First-principles data

Compound & Space group & Theory & Result \\
\hline
TaNbSn & P4/nmm & DFT (r2SCAN) & density ρ 11.17 g/cm³; E_compound − E_competing phases 110 meV/atom; cohesive energy 5.92 eV per atom; DOS at the Fermi level 0.53 per eV per atom \\
orthorhombic Bi₂PbNi & Pnma, #62 & DFT (r2SCAN) & density ρ 10.49 g/cm³; E_compound − E_competing phases -23 meV/atom; cohesive energy 3.04 eV per atom; DOS at the Fermi level 0.38 per eV per atom \\
tetragonal TiFeSr₂O₆ & P4/mmm, #123 & r2SCAN+U & density ρ 5.32 g/cm³; E_compound − E_competing phases 10 meV/atom; DOS at the Fermi level 0.07 per eV per atom \\
triclinic Au₂Na₈Te₅Cl₃₀ & P1̄, #2 & r2SCAN+rVV10 & density ρ 3.17 g/cm³; E_compound − E_competing phases 33 meV/atom \\